Calculated properties

According to hybrid DFT (HSE06), V₃(PO₄)₂ [P2₁/c] has a computed band gap of 3.29 eV.